| Formula | Space group | Functional | Remark | ΔE_f [eV per atom] |
|---|---|---|---|---|
| Bi1 Nb1 O6 Sr2 | P4/mmm | PBE | - | -2.25 |
| S1 Se1 Zn2 | F-43m | PBE | - | -0.78 |
| Co1 O8 V2 Zn2 | C2/c | PBE+U | - | -1.98 |
| As2 Ga5 P3 | R3m | PBEsol | - | -0.36 |
| O1 Pt1 S1 | Cmmm | r2SCAN | doubtful: it includes the strain energy of another functional's geometry | -0.27 |
| B1 Ga1 In1 N3 | P3m1 | PET-OMAD-S (machine-learned potential) | - | -0.17 |
| Hf1 Mo1 S8 W2 | P3m1 | rev-vdW-DF2 | doubtful: it includes the strain energy of another functional's geometry | -1.11 |
| FeNi2Pb2 | Pnma | PBE | - | 0.24 |